[r²SCAN+U+rVV10] Mn13Si2I24 (01-11) (P-3) (remark: perhaps lowered by a distortion): γ_surf = 0.20 J m⁻²
[hybrid DFT (HSE06)] Tl2GeO3 (P-1): computed direct band gap = 2.76 eV, computed Eg^SOC = 2.56 eV, D_calc = 7.19 g/cm3, decomposition energy ΔEd (compound minus competing phases) = 21 meV/atom
[DFT (r2SCAN)] Ba2PbCeO6 (P21/c): net magnetization = 0.00 μB per atom
[DFT (r2SCAN)] CsSc3Ir11Sb2 (P4/mmm): formation energy from the elements = -0.54 eV atom⁻¹
[DFT (r2SCAN)] Hf7Al2C5 (01-12) (R-3m): γ_surf = 2.10 J m⁻²
[hybrid DFT (HSE06)] Rb2MgSiTe2Se2 (P21212): computed direct band gap = 2.72 eV, computed Eg^SOC = 2.53 eV
[r²SCAN+rVV10] Ni3Al2GeSe4 (P63/mmc): largest site-resolved magnetic moment = 0.62 μB, magnetization = 0.00 T, absolute value of the spin polarization at EF = 0.00 %, E(lowest non-FM order) − E(FM) = -28 meV per magnetic atom
[DFT (r2SCAN)] CoNi2Zn (P4/mmm): net magnetization = 0.70 μB per atom